First-principles data

compound	symmetry	system	method	mean atomic volume [Å³/atom]
GeNiTi	Pnma	-	GGA-PBEsol	13.5
B₃N₂P	Imm2	-1.5% biaxial strain in the (100) plane	PET-MAD-S 1.6 (machine-learned potential)	7.6